Ac$_{2}$AgS (Cmcm, orthorhombic), (111) facet by r2SCAN+rVV10 → γ$_{surf}$ 0.8 J/m²
Co$_{3}$CdN (Pm$\bar{3}$m, cubic), (211) facet by DFT (r2SCAN) → γ$_{surf}$ 1.7 J/m²
Sr$_{3}$Ga$_{2}$SnGe$_{3}$O$_{14}$ (P321, trigonal), (02$\bar{2}$1) facet by DFT (r2SCAN) → γ$_{surf}$ 1.2 J/m²
ordered AcAs$_{0.25}$P$_{0.75}$ (Pm$\bar{3}$m, cubic), (100) facet by r2SCAN+rVV10 → γ$_{surf}$ 0.8 J/m²
Ge$_{11}$RuSi$_{12}$O$_{48}$ (C2, monoclinic), (111) facet, another cut by DFT (r2SCAN) (remark: may be polar) → γ$_{surf}$ 1.0 J/m²
ordered NiGe$_{0.5}$Si$_{0.5}$ (P2$_{1}$/m, monoclinic), (001) facet, no spin by DFT (r2SCAN) → γ$_{surf}$ 1.4 J/m²
FeNiSi$_{2}$ (P2$_{1}$, monoclinic), (001) facet by DFT (r2SCAN) → γ$_{surf}$ 1.8 J/m²
ordered Cd$_{2}$Ta$_{0.5}$Nb$_{1.5}$O$_{7}$ (R$\bar{3}$m, rhombohedral), (20$\bar{2}$5) facet by DFT (r2SCAN) → γ$_{surf}$ 1.3 J/m²
InSn$_{2}$Se$_{2}$Br (P2$_{1}$/m, monoclinic), (201) facet by r2SCAN+rVV10 → γ$_{surf}$ 0.3 J/m²
Na$_{2}$CaP$_{2}$O$_{7}$ (P$\bar{1}$, triclinic), (010) facet by DFT (r2SCAN) (remark: perhaps lowered by a distortion) → γ$_{surf}$ 0.6 J/m²
Mg$_{3}$Ru(SO$_{4}$)$_{4}$ (C2/m, monoclinic), (112) facet by DFT (r2SCAN) → γ$_{surf}$ 0.8 J/m²
CsNb3O6 (Cm), (010) surface by r2SCAN+rVV10 → γ$_{surf}$ 0.8 J/m²